{"formula": "rhombohedral BiCa2O6Sb", "sg": "R3", "xc": "r²SCAN", "average high-frequency dielectric constant": 4.464, "long-wavelength refractive index n_∞ averaged over polarisation directions": 2.113, "Δn (n_e − n_o)": -0.010}